DFT results

When the (130) surface plane of CeHf2N4 (Cmcm) is calculated with r2SCAN+rVV10, the ionization potential (IP) is 3.59 eV.

We ran r²SCAN on the (102) surface plane of CoP3Si3 (P21) (non-spin-polarized) and found that its ionization potential (IP) is 5.33 eV.

We ran r²SCAN on the (112) surface plane of Ba2CuO6W (I4/mmm) and found that its ionization potential (IP) is 5.54 eV.

We ran r2SCAN+rVV10 on the (0001) surface plane of I2SnY2 (R-3m) and found that its ionization potential (IP) is 4.26 eV.

When the (001) surface plane of AgHoTe2 (P-421m) is calculated with r²SCAN (remark: 4f levels left out), the ionization potential (IP) is 5.31 eV.

When the (100) surface of SmInS3 (Pnma) is calculated with r²SCAN (remark: 4f levels left out), the ionization potential (IP) is 6.25 eV.

When the (101) surface of SrCaGe (P4/nmm) is calculated with r²SCAN, the ionization potential (IP) is 2.64 eV.

When the (100) surface of TiSnO4 (I41md) is calculated with r2SCAN+U+rVV10, the ionization potential (IP) is 7.92 eV.

We ran r2SCAN+rVV10 on the (110) surface of Gd3AlO6 (Cmc21) and found that its ionization potential (IP) is 5.13 eV.

We ran r²SCAN on the (001) surface plane of Hg5Se4Te (I-4m2) and found that its ionization potential (IP) is 5.32 eV.

When the (101) surface of keatite (SiO2) (P43212) is calculated with r²SCAN, the ionization potential (IP) is 6.96 eV. As measured, SiO2 (amorphous) has an ionisation energy of 9.4 eV.

When the (110) surface plane of Ga2GeI8 (C2/m) is calculated with r2SCAN+rVV10, the ionization potential (IP) is 6.37 eV.

We ran r²SCAN on the (001) surface plane of Hf2N4Zr (Pnma) and found that its ionization potential (IP) is 5.26 eV.

When the (100) surface plane of Ge2MnSe4 (C2/m) is calculated with r2SCAN+rVV10, the ionization potential (IP) is 5.02 eV.

When the (001) surface plane of stannite Cu2HgSe4Sn is calculated with r2SCAN+rVV10, the ionization potential (IP) is 5.03 eV.

When the (111) surface plane of full-Heusler AuBiSr2 is calculated with r²SCAN, the ionization potential (IP) is 2.91 eV.

We ran r2SCAN+rVV10 on the (100) surface plane of N6O2S (C2/c) and found that its ionization potential (IP) is 8.01 eV.

We ran r2SCAN+rVV10 on the (0001) surface plane of Cl6LiTi2 (P-31m) and found that its ionization potential (IP) is 5.21 eV.

We ran r²SCAN on the (0001) surface of BiInS2 (R-3m) and found that its ionization potential (IP) is 4.69 eV.

When the (100) surface plane of AsCa3N (Pnma) is calculated with r²SCAN, the ionization potential (IP) is 2.05 eV.

When the (010) surface of AgHgGaS3 (Cm) is calculated with r²SCAN, the ionization potential (IP) is 5.97 eV.

We ran r2SCAN+rVV10 on the (101) surface plane of Be5Se2Te3 (C2) and found that its ionization potential (IP) is 5.77 eV.

We ran r2SCAN+rVV10 on the (10-2) surface plane of Bi3SbSe6 (P21/m) and found that its ionization potential (IP) is 5.38 eV.

When the (100) surface of InGaAl2O6 (C2/c) is calculated with r²SCAN, the ionization potential (IP) is 7.62 eV.